Simulation summary

According to r²SCAN+SOC, substitutional P on the S site (PS) (next to 3 Sn) in rhombohedral WSn3S4Se4 (R3m) (sublattice concentration 1/8) (remark: doubtful: it includes the strain energy of another functional's geometry) has an energy of substitution of 1.53 eV.